orthorhombic PtF4 (Fdd2), (100) face, 7.0 Å film | PET-OMat-S+D3(BJ) (machine-learned potential) | surface energy: 0.91 J/m²
B2 ScCd | PBEsol | formation energy: -0.33 eV per atom
orthorhombic InAl2PAs2 (Imm2), Al_As (q = 0) (next to 4 Al), 30-atom cell, from the pure elements | PBE | formation energy: 3.65 eV
trigonal InAlP2 (P3m1), S_P (next to 1 Al and 3 In), 1 in 18 | PBEsol | lattice constant a: 3.994 Å | lattice constant c: 6.613 Å | mean distance from the doped site to its 4 nearest neighbours: 2.531 Å | change in volume per atom: 0.184 %
orthorhombic CsI3 (Pnma), (001) face, 10.1 Å film | PET-OMat-S (machine-learned potential) | surface energy: 0.05 J/m²
monoclinic TaNbAs2SbP (Cm) | PBEsol | volume: 18.4 Å³ per atom
tetragonal Cu2AgTaSe4 (P-42m), Mo_Ta, 1 in 4 | PBEsol | theoretical widest gap near the Fermi level: 0.870 eV | theoretical gap between filled and empty levels: 0.000 eV
Al, (111) face, 11.5 Å film | LDA | density of states within about 0.2 eV of the Fermi level: 0.425 states/eV per atom